DFT results

[r²SCAN] As2 Cd2 Cs1 H1 in I4mm, No. 107: crystal density = 5.37 g/cm^3
[r2SCAN+rVV10] Ag2CdGeSe4 in I-4: crystal density = 5.72 g/cm^3, decomposition energy (negative if stable) = 11 meV per atom, cohesive energy = 3.16 eV/atom
[r2SCAN+rVV10] Al1 H6 Li1 Rb2 in P-3m1, No. 164: crystal density = 2.47 g/cm^3, decomposition energy (negative if stable) = -22 meV per atom, cohesive energy = 2.48 eV/atom
[r2SCAN+rVV10] B1 Rb1 Se3 Tl2 in P2_1/m, No. 11: crystal density = 6.19 g/cm^3, decomposition energy (negative if stable) = 5 meV per atom, cohesive energy = 3.48 eV/atom